Calculated properties

amorphous Al56Zr26Hf18 oxide by r2SCAN+rVV10 (remark: a learned potential made the glass) => harmonic specific heat at 100 K 0.164 J g⁻¹ K⁻¹, harmonic specific heat at 150 K 0.269 J g⁻¹ K⁻¹, harmonic specific heat at 200 K 0.358 J g⁻¹ K⁻¹, harmonic specific heat at 250 K 0.428 J g⁻¹ K⁻¹, harmonic specific heat at 300 K 0.481 J g⁻¹ K⁻¹, harmonic specific heat at 400 K 0.552 J g⁻¹ K⁻¹